Computed values

At the optB88-vdW//rev-vdW-DF2 level, the reaction Ni(iPr-dad)2* → Ni(CH3CH(CH3)NCHCHNC(CH3)CH3)(iPr-dad)* + H* on Ni/Si-terminated NiSi(111) precovered with 2.6 Si per nm² (1.54 nm² cell, iPr-dad: 1,4-diisopropyl-1,4-diazabutadiene) (remark: the same calculation in rev-vdW-DF2 missed its lab check on clean surfaces' barriers; DFT didn't follow the whole path; it binds differently on the clean surface) shows an energy of the transition state less that on the clean surface, both relative to the gas of 0.04 eV.
According to optB88-vdW//rev-vdW-DF2, the loss of one O atom from adsorbed RuOF4 to the Ru(0001) surface, leaving RuF4* and O*, at a zinc precoverage of 15.7 atoms per nm² (surface cell area 1.02 nm²) (remark: the same calculation in rev-vdW-DF2 missed its lab check on clean surfaces' barriers; the barrier may be far too high, as the path may not begin at the reactant's lowest pose; it binds differently on the clean surface) has an energy of the transition state less that on the clean surface, both relative to the gas of 2.02 eV.
At the rev-vdW-DF2 level, the reaction Ir(Me-amd)(CO)2* → Ir(CH3NC(CH3)NCH2)(CO)2* + H* on Ir(111) precovered with 23.6 B per nm² (1.61 nm² cell, Me-amd: N,N'-dimethylacetamidinate) (remark: this method missed its lab check on clean surfaces' barriers; the surface itself rearranges; the layer rearranges into a higher form than its reference, and a lower one may exist; the search may have missed a lower arrangement of the layer; the barrier may be too low, as DFT didn't follow the whole path; the clean surface's cell may differ in width) shows an energy of the transition state less that on the clean surface, both relative to the gas of 0.57 eV.
At the optB88-vdW//rev-vdW-DF2 level, SiH(CH3)3* → SiH(CH3)2* + CH3* on Mo(110) precovered with 10.7 F atoms/nm² (surface cell area 1.12 nm²) (remark: the same calculation in rev-vdW-DF2 missed its lab check on clean surfaces' barriers; the layer has a lower arrangement that the search missed; the layer rearranges into a higher form than its reference, and a lower one may exist; only an estimate, as no saddle converged; the clean surface's value is doubtful) shows an energy of the transition state less that on the clean surface, both relative to the gas of -0.05 eV.
According to RPBE//rev-vdW-DF2, Rh(acac)3* → Rh(CH3C(O)CHC(CH2)O)(acac)2* + H* on C2H5-modified Rh(111) (C2H5 coverage 3.2 nm⁻²) (1.57 nm² cell, acac: acetylacetonate) has an energy of the transition state less that on the clean surface, both relative to the gas of 2.18 eV.